First-principles data

Task: estimate the DFT (r2SCAN) result for a (11-21) slab of In1 Pd1 Sm1 [P-62m].
Answer: adsorption energy of whole H2S in r2SCAN -0.72 eV

Q: What does DFT (r2SCAN) give for a (211) slab of Bi4 Ce3 Pd3 [I-43d]?
A: The adsorption energy of whole H2S in r2SCAN is -0.67 eV.

Q: What does DFT (r2SCAN) give for the (301) surface of PuPd8 [I4/mmm]?
A: The adsorption energy of whole H2S in r2SCAN is -0.78 eV.

Task: estimate the DFT (r2SCAN) result for a (103) slab of Ca1 Ge2 Pd5 [Immm].
Answer: adsorption energy of whole H2S in r2SCAN -0.73 eV

Task: estimate the DFT (r2SCAN) result for the (104) surface of Tb4PdZn3 [P4/mmm].
Answer: adsorption energy of whole H2S in r2SCAN -0.80 eV

Q: What does DFT (r2SCAN) give for the (10-10) surface of MgNi3B2 [P6422]?
A: The adsorption energy of whole H2S in r2SCAN is -1.19 eV.

Task: estimate the DFT (r2SCAN) result for a (011) slab of K2 P2 Pd3 [P2_1/c].
Answer: adsorption energy of whole H2S in r2SCAN -0.64 eV

Q: What does DFT (r2SCAN) give for a (102) slab of Pt3 Sc2 Sr1 [Pnma]?
A: The adsorption energy of whole H2S in r2SCAN is -0.60 eV.

Task: estimate the DFT (r2SCAN) result for a (0001) slab of Ir3 Pt3 Zr10 [P-62m].
Answer: adsorption energy of whole H2S in r2SCAN -0.86 eV